According to r2SCANh, orthorhombic Ag$_2$S (space group Cmcm) has a net magnetic moment μ of 0.00 μ_B/atom.
At the DFT-PBE level, MnFeCo4Si2 (space group P4/mmm) shows a largest atomic magnetic moment of 3.04 μB, a volume magnetization μ$_{0M}$ of 1.42 T, a Fermi-level spin polarization magnitude of 58 % and a FM stabilisation energy against the most favourable competing order of 89 meV per magnetic atom. When Co2Fe0.5Mn0.5Si (alloy, Heusler, Fm-3m) is measured, the saturation moment per atom is 1.38 μB (epitaxial film, low temperature, SQUID magnetometry).